DFT results

crystal & space group & system & functional & result \\
\hline
LaPdPt$_4$ intermetallic & Cmmm, No. 65 & - & r2SCAN & lowest zone-center optical phonon frequency (negative if imaginary) 45.44 cm^-1 \\
LiCu$_2$SbS$_4$ & I$\bar{4}$, No. 82 & - & r2SCAN & lowest zone-center optical phonon frequency (negative if imaginary) 75.18 cm^-1 \\
Pd$_2$CuSn$_4$ intermetallic & R$\bar{3}$m, No. 166 & at 2 GPa & PET-OMAD-S (machine-learned potential) & lowest zone-center optical phonon frequency (negative if imaginary) 60.93 cm^-1 \\
PbMg$_4$SeTe$_4$ & I4/mmm, No. 139 & at 2 GPa & r2SCAN & lowest zone-center optical phonon frequency (negative if imaginary) 34.13 cm^-1 \\
iron gallium silicide FeGa$_2$Si & P6$_3$/mmc, No. 194 & -3.6% biaxial strain in the (0001) plane, other dimensions held & r2SCAN & lowest zone-center optical phonon frequency (negative if imaginary) 118.0 cm^-1 \\
magnesium lead tin sulfide MgPb$_3$SnS$_5$ & R3m, No. 160 & -3.6% uniaxial strain along [0001], other dimensions held & PET-OMAD-S (machine-learned potential) & lowest zone-center optical phonon frequency (negative if imaginary) 38.67 cm^-1 \\
ordered Cd$_{0.75}$Zn$_{0.25}$Se$_{0.75}$Te$_{0.25}$ & Cm, No. 8 & -0.75% uniaxial strain along [100] & r2SCAN & lowest zone-center optical phonon frequency (negative if imaginary) 29.69 cm^-1 \\
CuZr3N & Pmmm & - & PBEsol & lowest zone-center optical phonon frequency (negative if imaginary) 76.71 cm^-1 \\
B4PAsSb2 & R3m & -0.5% uniaxial strain along [11-20] & r2SCAN & lowest zone-center optical phonon frequency (negative if imaginary) 82.51 cm^-1 \\
TaNbAsN & Pmm2 & - & PBEsol & lowest zone-center optical phonon frequency (negative if imaginary) 59.55 cm^-1 \\
Nb11Ru & Immm & - & SevenNet-0 (machine-learned potential) & lowest zone-center optical phonon frequency (negative if imaginary) 65.50 cm^-1 \\
BeZnGeTe4 & I-4 & - & r2SCAN & lowest zone-center optical phonon frequency (negative if imaginary) 64.19 cm^-1 \\
rubidium potassium calcium hydride RbKCaH$_4$ & I4mm, No. 107 & - & LDA & lowest zone-center optical phonon frequency (negative if imaginary) 69.23 cm^-1 \\
ZnGa2SnO6 & P-3m1 & - & PET-MAD-S 1.6+D3(BJ) (machine-learned potential) & lowest zone-center optical phonon frequency (negative if imaginary) 37.42 cm^-1; mean κ$_{lat}$ (T = 300 K) 12.95 W/mK; lattice thermal conductivity perpendicular to the c axis at room temperature 18.68 W/mK; lattice contribution to the c-axis thermal conductivity at room temperature 1.502 W/mK; average lattice thermal conductivity of the isotopically pure crystal at room temperature 13.38 W/mK \\
Mg$_2$Zn$_5$Se$_2$Te$_5$ & R3m, No. 160 & - & SevenNet-0 (machine-learned potential) & lowest zone-center optical phonon frequency (negative if imaginary) 21.18 cm^-1 \\
titanium gallium nitride Ti$_2$GaN & R$\bar{3}$m, No. 166 & - & PET-OMAD-S (machine-learned potential) & lowest zone-center optical phonon frequency (negative if imaginary) 132.4 cm^-1 \\